crystal; symmetry; theory; volume [Å³/atom]
LiCu2Be3; P6/mmm; DFT (PBE); 11.0